At the DFT-PBE level, hexagonal strontium zirconium selenide (space group #194) (remark: doubtful: it includes the strain energy of another functional's geometry) shows a ΔHf of -1.5 eV per atom. According to DFT-PBE, monoclinic Ge₅HfN₈ (space group #6) has a theoretical energy gap of 1.4 eV.